We ran r2SCAN+rVV10 on a (10-1)-oriented OsAs4 surface (space group P2_1/c, No. 14) and found that its E_surf is 1.2 J/m².
When the (001) surface of Cs2La3Th3Ge5Se7 (space group P1) is calculated with PBEsol, the E_surf is 0.2 J/m².
When a (110)-oriented La2GaAlN4 surface (space group I-4, No. 82) is calculated with r²SCAN, the E_surf is 1.1 J/m².
We ran r2SCAN+rVV10 on a (102)-oriented Cu2GaBTe4 surface (space group I-4, No. 82) and found that its E_surf is 0.5 J/m².
We ran r²SCAN on a (100)-oriented Y2ThGeON4 surface (space group I4/mcm, No. 140) and found that its E_surf is 1.7 J/m².
We ran r²SCAN on the (11-20) surface of Ge4Si4B9As8N9 (space group P3m1) (remark: perhaps lowered by a distortion) and found that its E_surf is 2.0 J/m².
When the (102) surface of Ir4SnSb3 (space group Pmmn) is calculated with r²SCAN, the E_surf is 1.1 J/m².
We ran r²SCAN on a (001)-oriented orthorhombic sodium tantalate surface (space group Pnma, No. 62) and found that its E_surf is 1.2 J/m².
When a (010)-oriented Cs3SnTe3 surface (space group C2/c, No. 15) is calculated with r²SCAN, the E_surf is 0.2 J/m².
We ran r2SCAN+rVV10 on a (10-14)-oriented calcite-type magnesium carbonate surface and found that its E_surf is 0.8 J/m².
When a (10-1)-oriented Zn7GeF16 surface (space group Pm, No. 6) is calculated with r2SCAN+rVV10, the E_surf is 0.7 J/m².
We ran r2SCAN+rVV10 on a (001)-oriented InSb2Se3S3 surface (space group Cm, No. 8) and found that its E_surf is 0.1 J/m².
When a (10-12)-oriented TaNbN2 surface (space group P-6, No. 174) is calculated with r²SCAN, the E_surf is 2.5 J/m².
When a (110)-oriented Rb2HgH4 surface (space group Cmcm, No. 63) is calculated with r²SCAN, the E_surf is 0.2 J/m².
When a (100)-oriented Mo3In surface (space group Pm-3n, No. 223) is calculated with r²SCAN, the E_surf is 2.2 J/m².
We ran r2SCAN+rVV10 on a (10-2)-oriented Hf4Ge7MoF32 surface (space group Pm, No. 6) and found that its E_surf is 0.2 J/m².